DFT (r2SCAN) run on Mg3Pt12Bi in P4/mmm, neutral missing Mg atom (site 2 of 2), 32-atom cell, from the pure elements finished: defect formation energy = 3.33 eV
r2SCAN+D3(BJ) run on K3Au3As2 in R-3m, neutral missing K atom (18-fold site), 32-atom cell, from the pure elements (remark: doubtful: it includes the strain energy of another functional's geometry) finished: defect formation energy = 2.34 eV
hybrid DFT (HSE06) run on YIr3 in C2/m, neutral missing Ir atom (site 1 of 3), 36-atom cell, Y-rich (remark: doubtful: it includes the strain energy of another functional's geometry) finished: defect formation energy = 1.09 eV
DFT (PBEsol) run on KNaTeBr6 in P312, neutral K self-interstitial, 27-atom cell, from the pure elements (remark: doubtful) finished: defect formation energy = -1.86 eV
DFT (r2SCAN) run on Ca3Pt6B2Si in C2/m, neutral Ca vacancy (16-fold site), 36-atom cell, from the pure elements finished: defect formation energy = 2.11 eV
MS1 run on Cd3S2Te in P63mc, neutral S vacancy (site 2 of 2), 48-atom cell, from the pure elements (remark: doubtful: it includes the strain energy of another functional's geometry) finished: defect formation energy = 2.67 eV
DFT (r2SCAN) run on Ba2SrTi3O9 in Cmm2, neutral Ba vacancy, 30-atom cell, from the pure elements finished: defect formation energy = 9.78 eV
DFT (r2SCAN) run on RuCu8Al3 in P3m1, neutral missing Cu atom (site 6 of 8), 36-atom cell, from the pure elements finished: defect formation energy = 0.46 eV
DFT (r2SCAN) run on TiWN2 in P3m1, neutral missing W atom (site 2 of 2), 32-atom cell, from the pure elements finished: defect formation energy = 1.07 eV
r2SCAN+SOC run on TiNb3C2N2 in R3m, neutral N vacancy (next to 3 Nb and 3 Ti), 32-atom cell, from the pure elements finished: defect formation energy = 2.15 eV
OFR2 run on cadmium sulfide (CdS) in R3m, neutral missing Cd atom (site 2 of 3), 24-atom cell, S-rich (remark: doubtful: it includes the strain energy of another functional's geometry) finished: defect formation energy = 2.76 eV
hybrid DFT (HSE06) run on LaHf2Pd9 in P4/mmm, neutral Hf-on-Pd antisite (site 3 of 4), 24-atom cell, from the pure elements (remark: doubtful: it includes the strain energy of another functional's geometry) finished: defect formation energy = 3.10 eV
r2SCAN+D3(BJ) run on Ta8Nb5 in P-1, neutral Ta-on-Nb antisite (site 3 of 3), 26-atom cell, Ta-rich (remark: doubtful: it includes the strain energy of another functional's geometry) finished: defect formation energy = 0.03 eV
DFT (r2SCAN) run on LaAg5Zn7 in C2, neutral missing Ag atom (site 1 of 3), 26-atom cell, from the pure elements finished: defect formation energy = 0.23 eV
DFT (PBEsol) run on Ga5AlN6 in Pmm2, neutral missing Al atom, 48-atom cell, from the pure elements finished: defect formation energy = 9.29 eV
DFT (r2SCAN) run on ordered Cd0.375Zn0.625Te in Pmm2, neutral missing Te atom (site 5 of 6), 32-atom cell, from the pure elements finished: defect formation energy = 2.81 eV
r2SCAN+D3(BJ) run on Pt5Se8Te2 in P3m1, neutral Se vacancy (site 8 of 8), 45-atom cell, from the pure elements (remark: doubtful) finished: defect formation energy = 1.94 eV
DFT (r2SCAN) run on MgHfCuZn in F-43m, neutral missing Mg atom, 32-atom cell, from the pure elements finished: defect formation energy = 2.30 eV
PET-OMat-S (machine-learned potential) run on GaAl2As3 in Pm, neutral Ga vacancy (site 1 of 2), 24-atom cell, from the pure elements finished: defect formation energy = 3.41 eV
DFT (r2SCAN) run on InSb2Te4, neutral Te antisite on the In site in a sheet, 28-atom cell, from the pure elements (remark: doubtful) finished: defect formation energy = 1.34 eV
BEEF-vdW run on ordered Mg0.5Cd0.5S in P3m1, neutral missing Mg atom (site 2 of 3), 48-atom cell, from the pure elements (remark: doubtful: it includes the strain energy of another functional's geometry) finished: defect formation energy = 5.79 eV
hybrid DFT (HSE06) run on Pd2AuSi4 in R-3m, neutral Pd antisite on the Si site (6-fold site), 28-atom cell, from the pure elements (remark: doubtful: it includes the strain energy of another functional's geometry) finished: defect formation energy = -0.46 eV
hybrid DFT (HSE06) run on CaAu10Cu2 in P-1, neutral Cu antisite on the Au site (10-fold site), 26-atom cell, from the pure elements (remark: doubtful: it includes the strain energy of another functional's geometry) finished: defect formation energy = -0.28 eV
PET-OMat-S (machine-learned potential) run on TiCo5Al4 in P4/mmm, neutral Al antisite on the Ti site, 40-atom cell, from the pure elements finished: defect formation energy = -0.59 eV
MACE-MPA-0 (machine-learned potential) run on VMo2 in Cmcm, neutral Mo antisite on the vanadium site, 36-atom cell, Mo-rich finished: defect formation energy = -0.10 eV
DFT (r2SCAN) run on BaLaNO in Pmc21, neutral O vacancy, 32-atom cell, from the pure elements (remark: doubtful: it relaxed to a cell whose proportions differ from the given one's by over 8%) finished: defect formation energy = 6.07 eV
DFT (PBEsol) run on Ca4Au3Sb in I4/mmm, neutral missing Au atom (14-fold site), 32-atom cell, from the pure elements finished: defect formation energy = 0.97 eV
DFT (PBEsol) run on Ti2NbMo5 in I4/mmm, neutral Nb antisite on the Mo site (next to 8 Mo), 32-atom cell, from the pure elements finished: defect formation energy = 0.06 eV
hybrid DFT (HSE06) run on Hf3NbCN2 in Imm2, neutral missing Nb atom, 35-atom cell, from the pure elements (remark: doubtful: it includes the strain energy of another functional's geometry) finished: defect formation energy = 3.86 eV
DFT (r2SCAN) run on ordered ZnS0.75Te0.25 in P-4m2, neutral missing Te atom, 32-atom cell, from the pure elements finished: defect formation energy = 3.01 eV
r2SCAN+D3(BJ) run on Ta3V2C5 in R-3m, neutral missing C atom (next to 6 V), 40-atom cell, from the pure elements finished: defect formation energy = -0.18 eV
HSE06+D3(BJ) run on ordered MoSSe0.75Te0.25 in Cm, neutral Te antisite on the Mo site (site 1 of 4), 24-atom cell, from the pure elements (remark: doubtful: it includes the strain energy of another functional's geometry) finished: defect formation energy = 5.71 eV